crystal, space group, theory, result
Hf2TaCo intermetallic, P4/mmm, r²SCAN, mean Bader charge on hafnium atoms 1.08 e; mean Bader charge on tantalum atoms -0.81 e; mean Bader charge on cobalt atoms -1.35 e
La4SbAs2, Cmcm, r²SCAN+rVV10, mean Bader charge on lanthanum atoms 1.38 e; mean Bader charge on antimony atoms -1.80 e; mean Bader charge on arsenic atoms -1.85 e
Pt2InTe3 (platinum indium telluride), P-3m1, r²SCAN+rVV10, mean Bader charge on platinum atoms -0.59 e; mean Bader charge on indium atoms 0.70 e; mean Bader charge on tellurium atoms 0.16 e
CdScF5 (cadmium scandium fluoride), C2/c, r²SCAN, mean Bader charge on cadmium atoms 1.56 e; mean Bader charge on scandium atoms 2.26 e; mean Bader charge on fluorine atoms -0.76 e